Simulation summary

Within r²SCAN, Ta at the fcc Rh Σ9 (221)[1-10] symmetric tilt GB (solute on the Rh site 1.7 Å away from the interface plane, boundary area of 0.87 nm² per solute atom) (remark: this method missed its lab check) is found to have an energy of the segregated solute minus that of the solute on a substitutional site in bulk Rh of 0.16 eV.
interfacial Cu in the Rh(111)/N-TaN(0001) coincidence interface (N-terminated TaN, WC structure type) (substitution at the most open Rh site, coverage one solute per 1.00 nm², 16 and 13 surface cells matched, relative rotation 13.9°, TaN strained 1.5% and 1.5%) was studied in r²SCAN (remark: not checked against measurements; an idealized interface, with no sites tried inside the TaN), where its energy of the segregated solute minus that of the solute on a substitutional site in bulk Rh equals -0.08 eV.
Al solute at the Rh(111)∥BLG coincidence-lattice interface (0.81 nm² per solute atom, 13:16 coincidence of surface unit cells, 13.9° in-plane rotation, strain in graphene of -1.6% and -1.6%) was studied in rev-vdW-DF2 (remark: not checked against measurements; an idealized interface, with no sites tried inside the graphene), where its solute segregation energy to the lowest-energy site from a substitutional site in bulk Rh (negative if bound) equals -0.27 eV.
Ge at the coincidence interface of Rh(111) with N-terminated TiN(111) (one solute atom per 1.00 nm², matched at 16:13 surface cells, rotated by 13.9°, TiN strained by -0.4% and -0.4%) was studied in r²SCAN (remark: not checked against measurements; an idealized interface, with no sites tried inside the TiN), where its solute segregation energy to the lowest-energy site from a substitutional site in bulk Rh (negative if bound) equals -0.23 eV.